Computed values

Compound & Space group & Case & Theory & Remark & Result \\
\hline
Na2Fe2OSe2 & I4/mmm & at 300 K & DFT-r2SCAN & - & lattice thermal conductivity (a) 4.0 W/(m K); lattice thermal conductivity (b) 4.0 W/(m K); lattice thermal conductivity (c) 1.5 W/(m K) \\
ZrAsO$_4$ & Cm, #8 & - & DFT-r2SCAN & signs depend on the cell's orientation & piezoelectric stress coefficient (e11) -0.04 C/m²; piezoelectric stress coefficient (e12) 0.29 C/m²; piezoelectric stress coefficient (e13) 0.28 C/m²; piezoelectric stress coefficient (e15) -0.20 C/m²; piezoelectric stress coefficient (e24) 0.00 C/m²; piezoelectric stress coefficient (e26) 0.02 C/m² \\